Calculated properties

We ran HISS on the LaOH (11-20) surface (R-3m) (slab thickness = 6.0 Å) and found that its calculated smallest direct gap is 3.975 eV.